Computed values

Within LDA, TiN (titanium nitride) is found to have a DOS within ~0.4 eV of EF of 0.395 states/eV per atom.